Calculated properties

When the reaction TaFCl4(g) + e⁻ → TaCl4(g) + F⁻(g) is calculated with CCSD(T)//ωB97X-D3(BJ) (remark: not checked against measurements), the thermodynamic threshold (T = 0 K) is 2.02 eV.

We ran CCSD(T)//ωB97X-D3(BJ) on the gas-phase ion-pair formation e⁻ + Se(NH2)(NEt2) → Se(NEt2)⁺ + NH2⁻ + e⁻ (remark: not checked against measurements) and found that its thermodynamic threshold (T = 0 K) is 8.87 eV.

When the gas-phase dissociative ionization e⁻ + Cu(nacnac)(OH2) → Cu(nacnac) + H2O⁺ + 2 e⁻ (nacnac: N,N'-dimethyl-2,4-pentanediiminato) is calculated with B2GP-PLYP-D3(BJ)//ωB97X-D3(BJ) (remark: not checked against measurements), the thermodynamic threshold (T = 0 K) is 12.74 eV.

When the gas-phase dissociative electron attachment e⁻ + Sn(allyl)Cl3 → Sn(allyl)Cl2 + Cl⁻ is calculated with CCSD(T)//ωB97X-D3(BJ) (remark: not checked against measurements), the thermodynamic threshold (T = 0 K) is 0.17 eV.